DFT results

Pt at the Σ3 (111)[1-10] symmetric tilt grain boundary in bcc Mo, substituting for Mo 1.9 Å from the boundary plane, one solute atom per 0.69 nm² by r2SCAN (remark: this method missed its lab check) → segregation energy from a substitutional site in bulk Mo (negative if bound) -0.70 eV